Simulation summary

Calculations on Sr3BaS4 in Pm-3m with r2SCAN+D4+SOC yield a conduction-band effective mass of 0.43 m0.

Calculations on Ni2SnSb in P-6m2 (+2.4% biaxial strain in the (0001) plane) with AM05 yield an electronic density of states near the Fermi level (within about 0.2 eV) of 0.491 states/eV per atom, a ⟨vF⟩ of 6.669 10⁵ m/s, a strain energy of 12.42 meV/atom and an average in-plane stress (σxx + σyy)/2 (tensile > 0) of 5.029 GPa.

With LDA, we obtain for Li₃ErBi₂ in P-3m1 a net spin moment of 0.43 μB per atom.

With PET-OMat-S (machine-learned potential), we obtain for LuCoIrGe₂ in I-4m2 (+0.75% biaxial strain in the (001) plane) a strain energy of 1.326 meV/atom and an average in-plane stress (σxx + σyy)/2 (tensile > 0) of 1.688 GPa.

With r²SCAN, we obtain for Zn4Hg2Se4TeS in Cm a volume per atom of 25.2 Å^3/atom.

Calculations on V₃C₂ in R-3c with r²SCAN yield a heat of formation of -0.61 eV/atom.

Calculations on KNa₂VO₈ in I-42m with LDA+U yield a reciprocal of the direction-averaged inverse hole effective mass of 3.889 m0.

Calculations on C11b Cr₂Al (+1.6% biaxial strain in the (110) plane) with PBEsol yield an electronic density of states near the Fermi level (within about 0.2 eV) of 0.864 states/eV per atom, a ⟨vF⟩ of 2.705 10⁵ m/s, a strain energy of 7.417 meV/atom and an average in-plane stress (σxx + σyy)/2 (tensile > 0) of 5.902 GPa.

Calculations on MgYScHfO₆ in R3 with r²SCAN yield a calculated Eg (direct) of 5.203 eV.

With PBEsol, we obtain for SrPdP in P63/mmc (remark: without LO-TO splitting) a highest optical phonon frequency at Γ of 316 cm-1.

With LDA, we obtain for AuGaS₂ in Cc a heat of formation of -0.47 eV/atom.

Calculations on LiVO₃ in Cm with r²SCAN yield a lattice constant a of 10.86 Å, a lattice parameter b of 3.121 Å, a c of 5.027 Å, a volumetric mass density of 2.313 g cm⁻³, a mean nearest-neighbor separation of 1.720 Å and a lattice angle β of the conventional cell of 116.9 deg. In experiments on LiVO3 (C2/c), the density is 3.005 g/cm³ (single crystal, Archimedes).

With HSE06, we obtain for Li₃SbS₄ in P-43m a minimum optical phonon frequency ω_min at the Γ point (imaginary modes negative) of 127.5 cm-1.

Calculations on B₂NP in I-42d (-2% uniaxial strain along [100]) with HSE06 yield a calculated E_gap of 3.06 eV.

Calculations on Mg₂Zn₃S₄Se in I-4m2 with HSE06 (remark: without LO-TO splitting) yield a highest optical phonon frequency at Γ of 399 cm-1.

With PBEsol, we obtain for MgZnO₂ in P3m1 a volume per atom of 11.8 Å^3/atom.